Calculated properties

Calculations on an O atom (bonded to 1 In, 1 Ga and 2 Zn at 1.88 to 2.28 Å) in amorphous In-Ga-Zn oxide (In:Ga:Zn = 2:3:1) (defect-free, quenched sample 1) with LAK on r2SCAN geometries (remark: such values missed their lab check; a learned potential made the glass) yield a C_Q(¹⁷O) of 4.08 MHz.
With LAK on r2SCAN geometries, we obtain for an O atom (bonded to 2 In and 1 Zn; 1.97 Å from the defect) at interstitial H (charge -1; as a hydroxyl; nearest metals Zn at 2.3 Å, Zn at 2.6 Å, In at 2.9 Å, In at 3.0 Å and In at 3.3 Å) in amorphous InGaZnO4 of low density (5.24 g/cm³) (remark: such values missed their lab check; a learned potential made the glass; metals trap two of the electrons, and in HSE06 such forms are almost never as stable as charge +1) a C_Q(¹⁷O) of 2.82 MHz.